Computed values

With r2SCAN-D4/SMD//B3LYP-D4, we obtain for the attack of water on Si(OH)$_3$-OAl(OH)$_2$(H$_2$O) (a cluster representing aluminum silicate) that breaks the Si–O bond in aqueous solution (neat H₂O, associative path, 3 added explicit H₂O) (remark: this method missed its lab check; includes the metal's uptake of water; the metal may hold too few waters; forms with a further bridge, which can be much lower, were left out) a Gibbs energy of the product complex relative to the separated reactants (25 °C) of -2.5 kJ/mol.
With ωB97M-V/SMD//B3LYP-D4, we obtain for Si–Si scission by H2O(l) at SiHF-Si in a Si(100) cluster model (edge site, H-terminated Si10 cage) (neat H₂O, associative path, 3 added explicit H₂O) (remark: this method missed its lab check) a Gibbs energy of the product complex relative to the separated reactants (25 °C) of -62.1 kJ/mol.
Calculations on Ti–O bond cleavage in Ti(OH)$_2$F-OTi(OH)$_3$ (a cluster model of TiO$_2$) by F⁻ in aqueous solution (microsolvated by 3 extra waters, 1 mol/L etchant, metal binds the entering ligand first) with ωB97M-V/C-PCM//B3LYP-D4 (remark: this method missed its lab check; includes the metal's uptake of water; the metal may hold too few waters; forms with a further bridge, which can be much lower, were left out) yield a Gibbs energy of the product complex relative to the separated reactants (25 °C) of -12.4 kJ/mol.
With ωB97M-V/SMD//B3LYP-D4, we obtain for H$_3$PO$_4$-assisted hydrolysis of the Si–O bond in the silicon oxynitride cluster model Si(OSiH$_3$)$_2$(NH$_2$)-OSiH$_3$ in aqueous solution (associative pathway, 3 additional explicit waters, etchant concentration 1 mol/L) (remark: this method missed its lab check) a Gibbs energy of the product complex relative to the separated reactants (25 °C) of 10.9 kJ/mol.